Simulation summary

Fe13Co3 (Pm-3m); r2SCAN meta-GGA; E_form -0.09 eV/atom